Computed values

RPBE gives one adsorbed Ru atom on an W(100) substrate (remark: the same calculation in r2SCAN+rVV10 missed its lab check on metal adatoms) a ΔE$_{ads}$ from the free atom (negative = exothermic) of -6.404 eV.
r2SCAN+rVV10 gives a single Rh adatom on Cu(100) (remark: this method missed its lab check on metal adatoms) a ΔE$_{ads}$ from the free atom (negative = exothermic) of -4.096 eV.